Computed values

formula & case & method & average Al–O bond length over 2 bonds to the defect Al [angstrom] \\
\hline
low quartz (SiO2) & S–Al defect pair (S_O–Al_Si), charge state +2, C1 symmetry & PBEsol at r2SCAN's lattice & 1.695 \\